First-principles data

mBEEF predicts that ScCdPd4 (space group F-43m) has a calculated bandgap of 0.0 eV.
r2SCAN+rVV10 gives Sc$_{3}$In$_{2}$YN$_{6}$ (space group No. 164) a calculated bandgap of 1.2 eV.
HSE06 gives BaPd$_{2}$P$_{2}$ (space group No. 123) a calculated bandgap of 0.0 eV.
When unstrained In2O3 (bixbyite, Ia-3) is measured, the band gap is 2.7 eV (indirect, from optical absorption, approximate). evGW0@PBEsol predicts that indium(III) oxide (space group No. 60) (uniaxial strain ε = -1.5% along [010]) has a calculated bandgap of 1.9 eV.